Computed values

With DFT-LDA, we obtain for ClH₃Si in Cmc2₁, No. 36 (at 4 GPa) (remark: without LO-TO splitting) a highest phonon wavenumber at q = 0 (without LO–TO splitting) of 2251 cm^-1.

Calculations on CdHgZn2S4 in R3m (-4.5% uniaxial strain along [11-20], other dimensions held) with HSE06 hybrid DFT yield an average nearest-neighbor distance ⟨d_NN⟩ of 2.382 Å, a min. Hg–1NN distance of 2.477 Å and a longest Hg–X distance (X = first-shell neighbor) of 2.509 Å.